Calculated properties

atomic H adsorbed on α-cristobalite SiO2(101) with 4.9 NH2 per nm², areal density of adsorbates: 0.61 nm⁻² | r2SCAN+rVV10 (remark: not checked against measurements; the surface is metastable, as it has a lower form) | Ead (negative values indicate attraction to the surface) -0.15 eV | adsorption energy relative to ½ H2 2.19 eV
reaction [Ca(H2PO4)(H2O)7]⁺(aq) ⇌ [Ca(HPO4)(H2O)7](aq) + H⁺(aq), ligand, in any protonation state: phosphate | r2SCAN-D4/SMD//B3LYP-D4 with no outer waters and a literature proton hydration energy (remark: the same calculation in ωB97M-V/SMD missed its lab check; the method's mean absolute error on like measurements is 4.0 log units) | acidity constant pK_a at 25 °C 5.9
the gas-phase dissociative electron attachment e⁻ + ZnEt2(OH2) → ZnEt(OH2) + C2H5⁻ | r2SCAN-D4//ωB97X-D3(BJ) (remark: not checked against measurements) | thermodynamic threshold (T = 0 K) 3.09 eV
Ti in place of one Al atom in the top plane of the Al(111) surface | r2SCAN+rVV10 on rescaled rev-vdW-DF2 geometries (remark: the same calculation in rev-vdW-DF2 missed its lab check on pure metals) | substitution energy of Ti for Al relative to bulk Ti and bulk Al -0.75 eV | segregation energy ΔE_seg referenced to a like site 4.7 Å beneath the surface (negative values favour this site) 0.59 eV
monoclinic P21/c Hf0.5Zr0.5O2 with 9.38% cation-site Ca doping and 4.69% of O sites vacant for charge compensation, σ = 0, single SQS configuration, Zr15Hf14Ca3O61 | hybrid DFT (HSE06) (remark: not checked against measurements) | calculated Eg (counting any defect levels) 5.3 eV
In-Ga-Zn oxide (amorphous, 1:4:1 metal atomic ratio), O atom (bonded to 1 In and 2 Ga; 3.22 Å from the defect) at interstitial H (charge -1; as H on metal; nearest metals Ga at 1.6 Å, Ga at 2.9 Å, Ga at 3.1 Å, In at 3.2 Å and In at 3.2 Å) | HSE06 on r2SCAN geometries (remark: such values missed their lab check; a learned potential made the glass; usually not the lowest form at this charge; includes a lasting rearrangement of the glass) | ¹⁷O quadrupolar coupling constant C_Q 5.76 MHz
clean Ru(0001) surface, RuO4 adsorbed, A = 1.01 nm² per cell | r2SCAN+rVV10 (remark: a lower, reacted state exists) | shortest adsorbate–surface O–Ru distance (O of the adsorbate, Ru of the surface) 2.13 angstrom | Δd_max(Ru–O)/d0 upon adsorption 17 % | Bader net charge of the adsorbate -1.90 e
clean Cu(111) surface, reaction Mo(MeCp)(CO)2(NO) → Mo(MeCp)(CO)2* + NO* (Mo(MeCp)(CO)2(NO) = dicarbonyl(methylcyclopentadienyl)(nitrosyl)molybdenum), A = 0.88 nm² per cell | RPBE//r2SCAN+rVV10 (remark: r2SCAN+rVV10 missed its lab check on barriers; a structure isn't fully relaxed) | activation barrier relative to the adsorbed state 0.88 eV | transition-state energy relative to the separated reactants 2.07 eV